Relaxed structures from a DFT study of the aqueous cleavage of the Si-C bond of Si(OH)3-CH3 (a cluster model of a low-k organosilicate) by HF2⁻; no further explicit waters

They can include metastable forms and fragments. Learned potentials proposed many of the starting structures.

The reactants' complex (1 C, 2 F, 7 H, 3 O and 1 Si atoms, charge -1, singlet), relaxed in B3LYP-D4 in a continuum of water:
14
pbc="F F F"
O -0.014 -0.823 1.13
Si -0.493 0.357 0.088
O 0.714 0.705 -0.977
O -1.856 -0.125 -0.73
C -0.963 1.873 1.021
F 1.608 -2.65 0.098
F 2.204 -1.372 -1.696
H 0.573 -1.55 0.803
H 1.292 -0.028 -1.306
H -1.808 -0.927 -1.273
H -1.778 1.658 1.73
H -0.104 2.262 1.591
H -1.307 2.662 0.334
H 1.934 -2.042 -0.814

The products' complex (1 C, 2 F, 7 H, 3 O and 1 Si atoms, charge -1, singlet), relaxed in B3LYP-D4 in a continuum of water:
14
pbc="F F F"
O -1.443 -0.934 -0.457
Si -0.065 -0.696 -1.39
O 0.707 0.796 -1.379
O 0.517 -1.939 -2.361
C -0.183 1.413 2.098
F 0.943 -1.247 -0.066
F -1.041 -0.169 -2.678
H -1.237 -1.241 0.437
H 1.372 0.866 -0.679
H 1.163 -2.496 -1.906
H -0.434 0.363 2.308
H -0.23 1.997 3.028
H -0.9 1.819 1.369
H 0.832 1.466 1.678

An intermediate (1 C, 2 F, 7 H, 3 O and 1 Si atoms, charge -1, singlet), relaxed in B3LYP-D4 in a continuum of water:
14
pbc="F F F"
O 0.246 1.416 -0.331
Si 0.392 -0.259 0.369
O 2.072 -0.083 0.275
O -0.397 0.278 1.765
C -0.59 -1.021 -1.035
F 0.62 -1.849 1.12
F -1.875 2.38 -0.811
H 0.77 2.08 0.144
H 2.538 -0.848 0.643
H -0.476 -0.42 2.431
H -1.013 -0.285 -1.733
H 0.062 -1.699 -1.611
H -1.412 -1.636 -0.636
H -0.939 1.947 -0.59
